First-principles data

A Hg-for-Al substitution (Hg_{Al}) in α-Al2O3 (R-3c) (q = 0, S = 1/2, approximately C1 symmetry) was studied in DD-PBE0 on HSE06 geometries, where its total aluminum spin population equals -0.01 electrons, its total mercury spin population equals 0.25 electrons and its total oxygen spin population equals 0.76 electrons.

Within r²SCAN on HSE06 geometries, Cr on Al's site in wurtzite AlN (P63mc) (charge +1, spin 1, about C3v symmetry) is found to have a total aluminum spin population of 0.07 electrons, a total chromium spin population of 1.93 electrons and a total nitrogen spin population of 0.00 electrons.